CuNpSe2 [P21/c] was studied in r2SCAN, where its mean electron mass equals 0.43 electron masses.
Within r2SCAN+rVV10, RbGaAl₂Br₈ [R3̄, #148] is found to have an energy of formation of -1.30 eV per atom.
CaZnOSe [Cmc21] was studied in r2SCAN shifted to the HSE06 gap, where its onset of direct absorption at 1 per μm equals 3.30 eV, its computed onset above band gap equals 0.10 eV, its onset of direct absorption at 10 per μm equals 4.48 eV, its direct absorption at 589 nm equals 0.00 per μm and its efficiency of an ideal solar cell 0.5 μm thick by direct absorption equals 2.1 %.
Within r2SCAN+U+rVV10, KGe2VCl8 [P-1] is found to have a magnetisation of 0.077 T.
Ca₅AuPb₄ [P4/mmm, #123] was studied in r2SCAN, where its interband ε2 (0.5 eV) equals 45, its interband ε2 (0.75 eV) equals 35, its interband ε2 (1 eV) equals 21, its interband ε2 (1.25 eV) equals 14, its interband ε2 (1.5 eV) equals 12 and its interband ε2 (2 eV) equals 7.4.
Y₆HfS₈ [Fm3̄m, #225] was studied in r2SCAN, where its volume equals 21.9 Å³ per atom.
Ti₂Nb₄Ga₃C₃ [C2/c, #15] was studied in r2SCAN, where its nearest neighbours (Ti–C) equals 2.13 Å, its nearest neighbours (Nb–C) equals 2.16 Å and its nearest neighbours (Ti–Ga) equals 2.79 Å.
TaPtAl [I4mm, #107] was studied in r2SCAN, where its width of hyperbolic range equals 0.00 eV and its mean interband ε2 from 800 to 2500 nm equals 27.
Within r2SCAN, YIrC₂ [Amm2, #38] is found to have a states at the Fermi level of 0.23 per eV per atom.
Zr₃Mn₈Al [P3m1, #156] was studied in r2SCAN, where its mean Bader basin volume (Zr) equals 15.6 Å³, its mean Bader basin volume (Mn) equals 15.9 Å³ and its mean Bader basin volume (Al) equals 15.9 Å³.
CsCuCrTe₂Se [P2₁/m, #11] was studied in r2SCAN+rVV10, where its nearest neighbours (Cu–Se) equals 2.40 Å, its nearest neighbours (Cr–Se) equals 2.56 Å, its nearest neighbours (Cu–Te) equals 2.59 Å, its nearest neighbours (Cr–Te) equals 2.73 Å and its nearest neighbours (Cs–Se) equals 3.56 Å.
Within HSE06, C₈H₁₆FeN₄Na₂O₄S₂ [P2₁/c, #14] is found to have a computed least direct gap of 5.22 eV and a computed band gap with spin-orbit coupling of 5.22 eV.